reduced-density amorphous InGaZnO$_4$ (ρ = 5.53 g cm⁻³), In atom (bonded to 6 O; 2.89 Å from the defect) at an O vacancy holding one H (charge +1; as H on metal; the missing O was bonded to 2 In, 1 Ga and 1 Zn; nearest metals Ga at 1.7 Å, Zn at 2.0 Å, In at 2.6 Å, In at 2.9 Å and Ga at 3.2 Å) / r2SCAN (remark: such values missed their lab check, which had only other elements; a learned potential made the glass; the sign means little, as η is near 1) / QCC C_Q for In-115 190 MHz / η (EFG) 0.90